DFT results

c-Si, (Zn_Si + Cuᵢ) complex, charge 0, spin 1/2, about Cs symmetry, nucleus: Si with 4 Si at 2.36 to 2.37 Å, 3.82 Å from the atom with the most spin, mean of 2 alike
functional: DD-PBE0 on HSE06 geometries
remark: the isotropic part lacks core polarization
Fermi-contact hyperfine coupling a for silicon-29: -10.6 MHz
²⁹Si anisotropic HFCC A_aniso (A∥ = A_iso + 2A_aniso): -3.89 MHz